| Compound | Theory | Remark | Schottky barrier to the conduction band [eV] | Schottky barrier to the valence band [eV] |
|---|---|---|---|---|
| P21/c MoO2(10-1) on R-3 MgPdF6(01-12) | r2SCAN+rVV10 with HSE06 band edges | this method failed a lab check: a barrier's change between two metals on one substrate | 1.22 | 3.02 |